Calculated properties

GGA-PBEsol gives CrAu4 [I4/m] (magnetic ordering: 120° spiral) a net moment of 0.00 μB per atom.
PET-OMat-S (machine-learned potential) gives Ca4Pd3PtZn2 [C2] a bulk modulus of 62 GPa.
rMS-RPBEl gives RhTi7 [Fm-3m] a volume of 16.7 Å³ per atom.
GGA-PBEsol gives Ir3Si [Fm-3m] a volume of 14.0 Å³ per atom.